DFT results

Calculations on RbTlIn2Cl4 (space group P2/m) with DFT-PBEsol yield a G_H of 6.91 GPa, a Hill-averaged Young's modulus of 18.73 GPa, a Voigt-Reuss-Hill Poisson ratio ν_VRH of 0.355, a v_L (polycrystal) of 2.684 km s⁻¹ and an isotropic aggregate V_S of 1.272 km s⁻¹.
Calculations on TiPSe (space group Immm, No. 71) with PET-OMat-S (machine-learned potential) yield a G_H of 65.73 GPa, a Hill-averaged Young's modulus of 162.2 GPa, a Voigt-Reuss-Hill Poisson ratio ν_VRH of 0.233, a v_L (polycrystal) of 6.034 km s⁻¹, an isotropic aggregate V_S of 3.558 km s⁻¹ and a Debye temperature Θ_D from the average sound velocity of 458.1 K.
Calculations on Hf5NbPd2 (space group I4/mmm, No. 139) with SevenNet-l3i5 (machine-learned potential) yield a G_H of 24.21 GPa, a Hill-averaged Young's modulus of 68.58 GPa, a highest phonon frequency at q = 0 for the cell used in the calculation of 163.4 cm-1, a Voigt-Reuss-Hill Poisson ratio ν_VRH of 0.417, a v_L (polycrystal) of 3.655 km s⁻¹ and an isotropic aggregate V_S of 1.382 km s⁻¹.
With DFT-PBEsol, we obtain for LuCu2GaS4 (space group I-4, No. 82) a G_H of 17.75 GPa, a Hill-averaged Young's modulus of 49.59 GPa, a stiffness matrix element C11 of 93.75 GPa, a stiffness matrix element C12 of 69.52 GPa and a stiffness matrix element C13 of 72.37 GPa.
Calculations on Cs2SrZn2Se2S2 (space group C2/m, No. 12) with PET-OMAD-S+D3(BJ) (machine-learned potential) yield a G_H of 19.49 GPa, a Hill-averaged Young's modulus of 48.81 GPa, a highest phonon frequency at q = 0 for the cell used in the calculation of 322.4 cm-1, an enthalpy of mixing ΔH_mix from the C2/m end members Cs2SrZn2Se4 and Cs2SrZn2S4 of -6.161 meV atom⁻¹, a Voigt-Reuss-Hill Poisson ratio ν_VRH of 0.252 and a v_L (polycrystal) of 3.483 km s⁻¹.
Calculations on Ga2PSb (space group C2/m) with PET-OMAD-S (machine-learned potential) (remark: doubtful) yield a G_H of 23.43 GPa, a Hill-averaged Young's modulus of 63.25 GPa, a Voigt-Reuss-Hill Poisson ratio ν_VRH of 0.350, a v_L (polycrystal) of 4.065 km s⁻¹, an isotropic aggregate V_S of 1.954 km s⁻¹ and a Debye temperature Θ_D from the average sound velocity of 241.9 K.
With DFT-PBEsol, we obtain for GeGa2O4 (space group Ama2, No. 40) a G_H of 22.61 GPa, a Hill-averaged Young's modulus of 58.42 GPa, a Voigt-Reuss-Hill Poisson ratio ν_VRH of 0.292, a v_L (polycrystal) of 4.134 km s⁻¹ and an isotropic aggregate V_S of 2.242 km s⁻¹.
Calculations on ZrMoN2 (space group P-6m2, No. 187) with PET-OMAD-S (machine-learned potential) yield a G_H of 119.5 GPa, a Hill-averaged Young's modulus of 313.3 GPa, a stiffness matrix element C11 of 421.2 GPa, a stiffness matrix element C12 of 195.1 GPa, a stiffness matrix element C13 of 207.4 GPa and a stiffness matrix element C33 of 429.4 GPa.
With PET-MAD-S 1.6 (machine-learned potential), we obtain for La2LiCuZn4 (space group Amm2) a G_H of 20.25 GPa, a Hill-averaged Young's modulus of 54.14 GPa, a Voigt-Reuss-Hill Poisson ratio ν_VRH of 0.337, a v_L (polycrystal) of 3.549 km s⁻¹, an isotropic aggregate V_S of 1.761 km s⁻¹ and a Debye temperature Θ_D from the average sound velocity of 219.1 K.
With rVV10, we obtain for PbGe2Br6 (space group C2/m) a G_H of 8.04 GPa, a Hill-averaged Young's modulus of 21.22 GPa and a Voigt-Reuss-Hill Poisson ratio ν_VRH of 0.320.
Calculations on CuCdAlS3 (space group Cm) with DFT-r2SCAN yield a G_H of 27.86 GPa, a Hill-averaged Young's modulus of 74.47 GPa, a Voigt-Reuss-Hill Poisson ratio ν_VRH of 0.337, a v_L (polycrystal) of 5.289 km s⁻¹ and an isotropic aggregate V_S of 2.624 km s⁻¹.
With PET-OMAD-S (machine-learned potential), we obtain for SnSi9 (space group Imm2, No. 44) a G_H of 43.03 GPa, a Hill-averaged Young's modulus of 109.6 GPa, a highest phonon frequency at q = 0 for the cell used in the calculation of 492.4 cm-1, a Voigt-Reuss-Hill Poisson ratio ν_VRH of 0.273, a Vickers hardness H_V from an empirical formula of 6.497 GPa and a v_L (polycrystal) of 6.886 km s⁻¹.
With SevenNet-0 (machine-learned potential), we obtain for TiHf2O6 (space group P-31m, No. 162) a G_H of 99.81 GPa, a Hill-averaged Young's modulus of 256.9 GPa, a stiffness matrix element C11 of 369.8 GPa, a stiffness matrix element C12 of 169.7 GPa, a stiffness matrix element C13 of 143.3 GPa and a stiffness matrix element C33 of 225.8 GPa.
With PET-OMAD-S (machine-learned potential), we obtain for BaAuAl6 (space group P4/mmm) a G_H of 35.68 GPa, a Hill-averaged Young's modulus of 90.70 GPa, a stiffness matrix element C11 of 110.9 GPa, a stiffness matrix element C12 of 33.17 GPa, a stiffness matrix element C13 of 49.85 GPa and a stiffness matrix element C33 of 107.9 GPa.
Calculations on Ti4CN2 (space group I4/mmm, No. 139) with PET-OMat-S (machine-learned potential) yield a G_H of 131.6 GPa, a Hill-averaged Young's modulus of 328.1 GPa, a stiffness matrix element C11 of 424.6 GPa, a stiffness matrix element C12 of 116.8 GPa, a stiffness matrix element C13 of 116.2 GPa and a stiffness matrix element C33 of 394.0 GPa.
Calculations on LaAgCdP2 (space group P3m1, No. 156) with PET-OMAD-S (machine-learned potential) yield a G_H of 30.83 GPa, a Hill-averaged Young's modulus of 81.35 GPa, a stiffness matrix element C11 of 130.2 GPa, a stiffness matrix element C12 of 48.62 GPa, a stiffness matrix element C13 of 51.30 GPa and a stiffness matrix element C33 of 113.8 GPa.
With Stillinger-Weber (force field), we obtain for Hg4SSe2Te (space group Pmm2, No. 25) a G_H of 17.50 GPa, a Hill-averaged Young's modulus of 47.14 GPa, a Voigt-Reuss-Hill Poisson ratio ν_VRH of 0.347, a v_L (polycrystal) of 3.030 km s⁻¹, an isotropic aggregate V_S of 1.468 km s⁻¹ and a Debye temperature Θ_D from the average sound velocity of 160.6 K.
With PET-OMAD-S (machine-learned potential), we obtain for TaAu (space group Pmmn, No. 59) a G_H of 49.35 GPa, a Hill-averaged Young's modulus of 136.9 GPa, a Voigt-Reuss-Hill Poisson ratio ν_VRH of 0.387, a v_L (polycrystal) of 3.825 km s⁻¹, an isotropic aggregate V_S of 1.644 km s⁻¹ and a Debye temperature Θ_D from the average sound velocity of 214.3 K.
With PET-OMat-S (machine-learned potential), we obtain for Cd2Hg2ZnSe5 (space group R3m, No. 160) a G_H of 16.17 GPa, a Hill-averaged Young's modulus of 43.22 GPa, a stiffness matrix element C11 of 68.69 GPa, a stiffness matrix element C12 of 32.28 GPa, a stiffness matrix element C13 of 29.36 GPa and a stiffness matrix element C33 of 78.41 GPa.
Calculations on YScAg4 (space group C2/m, No. 12) with SevenNet-0 (machine-learned potential) yield a G_H of 21.48 GPa, a Hill-averaged Young's modulus of 58.69 GPa, a Voigt-Reuss-Hill Poisson ratio ν_VRH of 0.366, a v_L (polycrystal) of 3.656 km s⁻¹, an isotropic aggregate V_S of 1.680 km s⁻¹ and a Debye temperature Θ_D from the average sound velocity of 205.7 K.
Calculations on Sn4PbSeTe4 (space group Cm) with DFT-PBEsol yield a G_H of 28.23 GPa, a Hill-averaged Young's modulus of 70.21 GPa, an enthalpy of mixing ΔH_mix from the C2/m end members Pb5SeTe4 and Sn5SeTe4 of 0.859 meV atom⁻¹, a Voigt-Reuss-Hill Poisson ratio ν_VRH of 0.244, a v_L (polycrystal) of 3.470 km s⁻¹ and an isotropic aggregate V_S of 2.020 km s⁻¹.
Calculations on TiNb5C3 (space group P31m) with SevenNet-0 (machine-learned potential) (remark: doubtful: the cell is unstable against strain in DFT) yield a G_H of 63.72 GPa, a Hill-averaged Young's modulus of 172.7 GPa, a Voigt-Reuss-Hill Poisson ratio ν_VRH of 0.355, a v_L (polycrystal) of 6.296 km s⁻¹, an isotropic aggregate V_S of 2.986 km s⁻¹ and a Debye temperature Θ_D from the average sound velocity of 413.4 K.
With MACE-MPA-0 (machine-learned potential), we obtain for Cu4AlGaS6 (space group Cm, No. 8) a G_H of 25.73 GPa, a Hill-averaged Young's modulus of 69.05 GPa, a highest phonon frequency at q = 0 for the cell used in the calculation of 402.8 cm-1, an enthalpy of mixing ΔH_mix from the Imm2 end members Cu2AlS3 and Cu2GaS3 of -0.268 meV atom⁻¹, a Voigt-Reuss-Hill Poisson ratio ν_VRH of 0.342 and a v_L (polycrystal) of 5.151 km s⁻¹.
With PET-OMat-S (machine-learned potential), we obtain for Cu2CdSiSTeSe2 (space group Cm, No. 8) a G_H of 23.59 GPa, a Hill-averaged Young's modulus of 62.39 GPa, a highest phonon frequency at q = 0 for the cell used in the calculation of 432.6 cm-1, an enthalpy of mixing ΔH_mix from the Cm end members Cu2CdSiSTe3 and Cu2CdSiSSe3 of 4.985 meV atom⁻¹, a Voigt-Reuss-Hill Poisson ratio ν_VRH of 0.322 and a v_L (polycrystal) of 4.160 km s⁻¹.